Simulation summary

At the an optimally tuned hybrid (PBE-based) level, BPH (P3m1) shows an excess of the minimum direct energy gap over Eg as predicted by the optimally tuned hybrid of 1.42 eV, a tuned fraction of short-range exact exchange of 25.3 % and a spatial spread of the Wannier orbital on which the hybrid functional is tuned of 2.95 Å².